Arsenic on the selenium site in arsenic(III) selenide in No. 12 (4i site at (0.27, 0, 0.33)) was studied in hybrid DFT (HSE06) (remark: further charges may be stable), where its E(+1/-1) - E_VBM equals 0.37 eV and its E_CBM - E(+1/-1) equals 0.63 eV.
a wolframite-type nickel molybdate(010) slab in No. 13 (2 O termination above Ni) was studied in r2SCAN+U, where its surface energy γ equals 0.72 J/m2.
Within r2SCAN with HSE06 band edges, platinum on the barium site in Ti2PtBa4O10 in No. 64 (crystallographic site 8f, atomic coordinates (0, 0.23, 0.1)) is found to have a FWHM at 300 K of the luminescence from hole capture by a centre of charge -2 of 0.52 eV.
an In5Th3(111) slab in No. 63 (Th termination above Th and 3 In) was studied in DFT (r2SCAN), where its mean in-plane tensile surface stress equals 1.1 N/m.